- PdGa2 in Fm-3m, #225: DFT-r2SCAN bare conduction-electron plasma energy E_p 8.67 eV, first (lowest) plasmon energy 14.48 eV, Q_LSP (−ε′/ε″) at 633 nm 1.8, solar absorptivity of the opaque material 22 %, daylight transmittance of a 10 nm film 41 %, average interband ε₂ between 800 and 2500 nm 19
- Y4CoSe3 in P2/c, #13: DFT-r2SCAN ⟨q_Bader⟩(Y) 1.68 e, ⟨q_Bader⟩(Co) -2.28 e, ⟨q_Bader⟩(Se) -1.48 e
- CaIn3Sn2 in Cmmm, #65: DFT-r2SCAN imaginary dielectric function ε_2 (interband only) at 0.5 eV 149, imaginary dielectric function ε_2 (interband only) at 0.75 eV 114, imaginary dielectric function ε_2 (interband only) at 1 eV 91, imaginary dielectric function ε_2 (interband only) at 1.25 eV 67, imaginary dielectric function ε_2 (interband only) at 1.5 eV 39, imaginary dielectric function ε_2 (interband only) at 2 eV 19
- PrNi2B2C in I4/mmm, #139: DFT-r2SCAN ⟨q_Bader⟩(Pr) 1.70 e, ⟨q_Bader⟩(Ni) -0.13 e, ⟨q_Bader⟩(B) 0.47 e, ⟨q_Bader⟩(C) -2.37 e
- V4CrNi in P4/mmm: DFT-r2SCAN formation enthalpy -0.03 eV atom⁻¹
- AgSeO4 in C2/c, #15: DFT-HSE06 theoretical band gap 1.95 eV
- SrLa2PtO6 in P2_1/c, #14: DFT-r2SCAN electron density-of-states effective mass 4.2 m₀, N_c at 300 K 2.1e+20 cm⁻³, energy separation to the next conduction band 0.00 eV, m_h 3.2 m₀, hole DOS mass m_dh 4.5 m₀, valence band effective density of states N_v at 300 K 2.4e+20 cm⁻³
- EuMn2Sb2 in P-3m1, #164: r²SCAN+rVV10 worst-axis ρ_0λ 438 ×10⁻¹⁶ Ω m², spin polarization of the current 97 %
- CaNiBN in P4/nmm, #129: DFT-r2SCAN compression modulus 139 GPa
- Y2Rh4GaSi3 in P-4m2, #115: DFT-r2SCAN Y 4d partial density of states at the Fermi level per eV per Y atom 0.81, Rh 4d partial density of states at the Fermi level per eV per Rh atom 0.44, Ga 4s partial density of states at the Fermi level per eV per Ga atom 0.039, Ga 4p partial density of states at the Fermi level per eV per Ga atom 0.46, Si 3p partial density of states at the Fermi level per eV per Si atom 0.40
- NaTaO3 in Cmcm, #63: DFT-r2SCAN conduction-band effective mass 0.50 m₀
- CsEuMgSe3 in Cmcm: r²SCAN+rVV10 absolute value of the nuclear quadrupole coupling constant of magnesium 5.03 MHz, highest NQR transition frequency for Mg 1.43 MHz
- HoMoB4 in Pbam, #55: DFT-r2SCAN average atomic basin volume of holmium from Bader analysis 13.5 Å^3, average atomic basin volume of molybdenum from Bader analysis 13.1 Å^3, average atomic basin volume of boron from Bader analysis 9.1 Å^3
- Ca2Ir3CuSi4 in P-4m2, #115: DFT-r2SCAN worst-axis ρ_0λ 26.6 ×10⁻¹⁶ Ω m²
- C24H14O4 in P-1, #2: r²SCAN+rVV10 convex hull distance ΔE_hull 229 meV/atom, E_coh 5.58 eV atom⁻¹, calculated density 1.51 g cm⁻³
- PdPtCu6 in P4/mmm, #123: DFT-r2SCAN absorption cross section per particle volume (C_abs/V) for a small sphere immersed in water, 400 to 700 nm 19 μm²/μm³, absorption cross section per particle volume (C_abs/V) for a small sphere immersed in water, 700 to 1350 nm 4.7 μm²/μm³